[r2SCAN+U+rVV10] TiCl3 (P-1): elastic tensor component C44 = 6.4 GPa, elastic tensor component C55 = 5.6 GPa, elastic tensor component C66 = 18.4 GPa, elastic tensor component C14 = 0.0 GPa, elastic tensor component C15 = 1.4 GPa, elastic tensor component C16 = 0.0 GPa
[DFT (r2SCAN)] Al₂Zn₃Ag₄ (P1̄, #2): elastic tensor component C45 = 5.6 GPa, elastic tensor component C46 = -8.9 GPa, elastic tensor component C56 = 1.1 GPa